Compound, Symmetry, System, Method, Remark, Result
HfN, Fm-3m, "neutral N vacancy, rich limits set by the pure elements or spontaneous vacancies, ignoring other compounds", DFT (r2SCAN), not checked against measurements, Hf-rich formation energy 0.00 eV; N-rich formation energy 0.88 eV
HF₂⁻ attack on Si(SiH₃)₃–Br (molecular model of silicon after a halogen etch) in water with rupture of the Si–Br bond, -, "explicit solvation by 3 further H2O, 1 mol dm⁻³ etchant, by an associative mechanism", ωB97M-V/C-PCM//B3LYP-D4, "this method missed its lab check; rough, as its top isn't a saddle", Gibbs free energy of activation ΔG‡ at 25 °C for the greatest climb from the reactants or any previously reached minimum 53.6 kJ/mol; log10 of the reaction rate per bond in 1/s from the Eyring equation at 25 °C with 1 M etchant 3.4
amorphous InGaZnO₄ quenched at 3 K/ps, -, "O atom (bonded to 2 In, 1 Ga and 1 Zn; to 2 In and 1 Ga without the defect; 3.35 Å from the defect) at interstitial H (charge +1; as a hydroxyl; nearest metals Zn at 2.4 Å, Zn at 2.5 Å, In at 2.7 Å, Ga at 2.7 Å and Zn at 2.8 Å)", DFT (r2SCAN), "not checked against measurements; a learned potential made the glass; includes a lasting rearrangement of the glass; without the cell's charged background, about 0.2 eV higher per unit of positive charge; with the core hole its sign may differ", "O 1s binding energy shift in the initial-state approximation, relative to the O mean in the pristine film 0.15 eV; defect-induced initial-state shift in the O 1s binding energy of the same atom 0.29 eV"
"N replacing O, with added H, close to the interface of the a-SiO₂/a-InGaZnO₄ heterostructure, model no. 2", -, "within non-crystalline SiO₂, 1.8 Å from interface no. 1", hybrid DFT (HSE06), one site in one model; not checked against measurements, "passivation reaction energy referenced to H₂ molecules, with the Fermi level at mid-gap of amorphous InGaZnO₄ (negative = exothermic) -2.63 eV"
Co₃Si, #194, -, rev-vdW-DF2, -, heat of formation at 298 K from harmonic phonons -0.265 eV/atom
pristine Mo(110) surface, -, "etch step HF(g) → F (on 3 Mo) + H (on 3 Mo) (HF breaking its H-F bond), cell area 1.12 nm²", RPBE//r2SCAN+rVV10, not checked against measurements, energy of adsorption before the reaction step (negative if bound) -0.03 eV; reaction energy with the separated reactants as the zero of energy -1.47 eV
tetragonal (P42/nmc) Hf0.5Zr0.5O2 with Mg on 6.25% of the cation sites and compensating vacancies on 3.12% of the O sites, -, "clamped to the polar phase's (111) plane at +2% biaxial strain, in its own lowest orientation, one quasi-random Hf15Zr15Mg2O62 cell", r2SCAN+rVV10, "not checked against measurements; the tetragonal cell is distorted, and is tetragonal only on average", short lattice constant of the pseudocubic cell 5.092 Å; intermediate axis length of the pseudocubic unit cell 5.098 Å; longest pseudocubic lattice parameter 5.187 Å
AlCl₂* → AlCl* + Cl* on Al/Ni-terminated NiAl(110), -, -, harmonic transition-state theory on RPBE//rev-vdW-DF2, the saddle has no imaginary mode on a rigid slab, "log10(kf/s⁻¹) at 200 °C 6.9; log10(kf/s⁻¹) at 300 °C 7.9; log10(kf/s⁻¹) at 400 °C 8.6; lg(k_rev/s⁻¹) at 300 °C, site-normalised, unit coverages 12.2"
4H-silicon carbide, -, "P–N complex (P(C)–Nᵢ), 4H polytype, charge 0, C1 symmetry, local vibrational mode: the 2nd highest of 2 found about its light atoms", DFT (r2SCAN), may lie within the host's longitudinal optical band, fraction of the mode's kinetic energy on a C atom 1.43 Å from the defect's N atom 0.32; fractional contribution of the defect's nitrogen atom to the kinetic energy of the mode 0.19; kinetic energy fraction of the mode localized on a C atom near the defect 0.12; fraction of the mode's kinetic energy on a Si atom 1.64 Å from the defect's N atom 0.10; fraction of the mode's kinetic energy on a Si atom 2.06 Å from the defect's N atom 0.03
"the aqueous conversion of [CuF(H2O)5]⁺ (octahedral, doublet) to [CuF(H2O)3]⁺ (square planar, doublet)", -, balanced by liquid water, LC-ωPBE-D3(BJ)/SMD//B3LYP-D4 with no outer waters, not checked against measurements, Gibbs energy change under standard-state conditions at 25 °C 1.8 kJ/mol
gaseous NiF(acac), -, name: (acetylacetonato)fluoronickel, r2SCAN-D4//ωB97X-D3(BJ), not checked against measurements, EA (adiabatic) 1.37 eV; vertical photodetachment energy of the anion 1.79 eV
gas-phase dissociation GeH(NMe2)2 → Ge(NMe2)2 + H, -, -, B2GP-PLYP-D3(BJ)//ωB97X-D3(BJ), not checked against measurements, BDE(0 K) 1.24 eV